Computed values

formula, symmetry, functional, remark, result
In8Ga24BiP31, P1, r²SCANh, -, volume 22 Å³/atom
beta′-MoO3, P21/c, r2SCAN meta-GGA, no self-trapped carrier was found, electron self-trapping energy 0.00 eV
CaMgTe2, R-3m, r²SCAN+rVV10, -, theoretical least direct gap 3.12 eV
Ce2HfN3, P-3m1, r2SCAN meta-GGA, -, largest atomic moment 0.39 μB; magnetisation 0.00 T; size of the spin polarisation at Fermi level 0.00 %; lead of parallel spins over the best other order -7 meV per magnetic atom
orthorhombic bismuth trisulfide, -, "the study of doping limits (r²SCAN+rVV10, against HSE06's band edges)", -, p-type doping limit above the valence-band top 0.53 eV; n-type doping limit below the conduction-band bottom 0.07 eV
Cs3Cu3Mg2ZnTe6, Imm2, HSE06 hybrid DFT, -, theoretical band gap 2.2 eV
Hf4GaPb2N2, P-6m2, r2SCAN meta-GGA, -, net moment 0.0 μB/atom
Mg2CuIn8, P4/mmm, r2SCAN meta-GGA, -, bulk modulus 49 GPa